PBE predicts that monoclinic Sc$_{5}$InN$_{6}$ [P2/m, monoclinic] has a smallest first-neighbour distance of nitrogen of 2.217 Å and a maximum distance from N to its first-shell neighbors of 2.348 Å.
PBE gives Ge3Si3N8 [C2] a smallest first-neighbour distance of nitrogen of 1.745 Å and a maximum distance from N to its first-shell neighbors of 1.888 Å.